DFT-PBEsol predicts that Fe3Pt2Pd (P4/mmm) has a unit cell dimension a of 2.684 Å, a c of 11.12 Å, a crystallographic density D_x of 13.77 g/cm^3, an average nearest-neighbor distance ⟨d_NN⟩ of 2.651 Å and a closest atom–atom distance of 2.649 Å.